{"compound": "hydroxylated α-cristobalite SiO2(101) with 4.9 single silanols per nm²", "system": "reaction O-Fe(C5H5)* + HCOOH → O-Fe(O2CH)* + CpH (co-reactant's ligand exchange; following O-H* + FeCp2 → O-Fe(C5H5)* + CpH; the grafted Fe is bonded to one O and one OH of the surface), slab model with a 1.63 nm² lateral cell", "method": "transition-state theory on HSE06-D3(BJ)//r2SCAN+rVV10", "remark": "r2SCAN+rVV10 missed its lab check on barriers; the products lie above the transition state", "log10 of the rate in s⁻¹ per unoccupied site for gas-phase reactant at 1 Torr crossing the barrier at 300 °C": 4.5, "log10 of the rate in s⁻¹ per unoccupied site for gas-phase reactant at 1 Torr crossing the barrier at 400 °C": 4.0, "base-10 logarithm of the rate constant (s⁻¹) at 100 °C, with the adsorbed state as the initial state": 7.8, "base-10 logarithm of the rate constant (s⁻¹) at 200 °C, with the adsorbed state as the initial state": 8.9, "base-10 logarithm of the rate constant (s⁻¹) at 300 °C, with the adsorbed state as the initial state": 9.6, "base-10 logarithm of the rate constant (s⁻¹) at 400 °C, with the adsorbed state as the initial state": 10.1}
{"compound": "Si(100)(2×1)-Cl, one Cl atop each dimer atom", "system": "etch step (*Si)2SiCl2 + Br(g) → (*Si)SiBrCl2 + *Si• (Br• breaking the Si-Si back bond; once the site has reacted with 1 Cl2), periodic surface cell, 1.18 nm² in area", "method": "transition-state theory on HSE06-D3(BJ)//r2SCAN+rVV10", "remark": "this method missed its lab check on barriers; includes the strain of a crowded layer; semilocal DFT tends to lower or remove radicals' barriers; the path was followed in a higher electronic state; without the halogen atom's spin-orbit coupling", "base-10 logarithm of the forward rate per unoccupied site in s⁻¹, from the gas at 1 Torr, 25 °C": 4.6, "base-10 logarithm of the forward rate per unoccupied site in s⁻¹, from the gas at 1 Torr, 250 °C": 4.2, "base-10 logarithm of the forward rate per unoccupied site in s⁻¹, from the gas at 1 Torr, 600 °C": 4.1}
{"compound": "2×2 adatom structure of clean Ge(111)", "system": "reaction SiH3Cl(g) → SiH2Cl* + H* (dissociative adsorption; SiH2Cl goes to the Ge rest atom and H to the Ge adatom) at an adatom and the nearest rest atom (bare Ge and bare Ge), slab model with a 1.66 nm² lateral cell", "method": "transition-state theory on RPBE//r2SCAN+rVV10", "remark": "r2SCAN+rVV10 missed its lab check on barriers", "log10 of the rate in s⁻¹ per unoccupied site for gas-phase reactant at 1 Torr crossing the barrier at 300 °C": -7.4, "log10 of the rate in s⁻¹ per unoccupied site for gas-phase reactant at 1 Torr crossing the barrier at 400 °C": -6.0, "log10 of the rate in s⁻¹ per unoccupied site for gas-phase reactant at 1 Torr crossing the barrier at 500 °C": -5.0}